When the (001) facet of As₅H₄La₆N₂ (C2/m) is calculated with r2SCAN+D4, the work function φ is 2.1 eV. Measurements on SnTe (cubic, Fm-3m) find a work function of 5.4 eV (298 K). When the (0001) facet of SnTe (tin telluride) (P6₃/mmc) is calculated with r2SCAN+rVV10, the work function φ is 3.8 eV. When the (331) facet of intermetallic HfTa₃ (Fm-3m) is calculated with r2SCAN+rVV10, the work function φ is 4.1 eV. When the (321) facet of Ti₄WGe₃ (titanium tungsten germanide) (I4/mcm) is calculated with r2SCAN, the work function φ is 4.2 eV. We ran r2SCAN on the (103) facet of NaNi₂Ge₂ (sodium nickel germanide) (I4/mmm) (without spin polarization) and found that its work function φ is 4.1 eV. When the (0001) surface of Rh3Ir (P63/mmc) is calculated with r2SCAN, the work function φ is 5.3 eV. When the (201) facet of Ti₃N₄ (titanium nitride) (Cmmm) is calculated with r2SCAN, the work function φ is 4.9 eV. We ran r2SCAN on the (10-1) facet of La₆AgSb₅ (lanthanum silver antimonide) (C2/m) and found that its work function φ is 3.3 eV. When the (111) facet of Ba₃InN (barium indium nitride) (Pm-3m) is calculated with r2SCAN, the work function φ is 2.4 eV. When the (104) facet of intermetallic NbV₃Re₄ (I4/mmm) is calculated with r2SCAN, the work function φ is 4.2 eV. When the (10-13) facet of Ge₂Te₃ (P-31m) is calculated with r2SCAN+rVV10, the work function φ is 4.9 eV. We ran r2SCAN on the (101) facet of Ta₂Si (tantalum silicide) (I4/mcm) and found that its work function φ is 4.0 eV.